1. InGa3As2Sb2 (space group Pm, monoclinic), (001) plane strained biaxially by -3%: PBE distance from Ga to its farthest first-shell neighbor 2.712 angstrom, out-of-plane strain ε⊥ for the (001) orientation 1.689 %
2. Ga5AlP3As3 (space group Pmm2, orthorhombic), +2% [001] uniaxial strain: PBEsol distance from Ga to its farthest first-shell neighbor 2.443 angstrom, average lateral strain -0.601 %
3. LaNiGa2 (space group Cmmm, orthorhombic), +1.2% [010] uniaxial strain: PBE distance from Ga to its farthest first-shell neighbor 2.590 angstrom, average lateral strain -0.329 %
4. ScGaGeSiO7 (space group P1, triclinic), (001) plane strained biaxially by -2%: r2SCAN distance from Ga to its farthest first-shell neighbor 2.029 angstrom, out-of-plane strain ε⊥ for the (001) orientation 1.702 %
5. Ga3NPAs (space group Cm, monoclinic), (001) plane strained biaxially by -2%: PBEsol distance from Ga to its farthest first-shell neighbor 2.404 angstrom, out-of-plane strain ε⊥ for the (001) orientation 1.694 %
6. Ga2AlAs3 (space group Imm2, orthorhombic), +1.6% [010] uniaxial strain: PBE distance from Ga to its farthest first-shell neighbor 2.506 angstrom, average lateral strain -0.363 %
7. GaAl2Sb3 (space group Imm2): PBE distance from Ga to its farthest first-shell neighbor 2.695 angstrom
8. Zn2GaAl3O8 (space group Cm), +0.8% biaxial strain in the (100) plane: PBEsol distance from Ga to its farthest first-shell neighbor 2.025 angstrom, out-of-plane strain ε⊥ for the (100) orientation -0.543 %